{"formula": "Cu5(NH3)4(CN)6", "sg": "P2_1/c", "xc": "r2SCAN+rVV10", "largest atomic moment [μB]": 0.65, "magnetisation [T]": 0.00, "lead of parallel spins over the best other order [meV per magnetic atom]": -1}
{"formula": "MnIn15Sb8P8", "sg": "C2", "xc": "r2SCANh", "largest atomic moment [μB]": 4.13, "magnetisation [T]": 0.05}
{"formula": "Hg8Cd7CrTe8S8", "sg": "P1", "xc": "r2SCAN+rVV10", "remark": "the magnetic order is undecided", "largest atomic moment [μB]": 3.44, "magnetisation [T]": 0.05, "lead of parallel spins over the best other order [meV per magnetic atom]": 1}
{"formula": "Ca7Sc16TiSe32", "sg": "C2/m", "xc": "HSEsol", "remark": "the magnetic order is undecided", "largest atomic moment [μB]": 1.50, "magnetisation [T]": 0.02}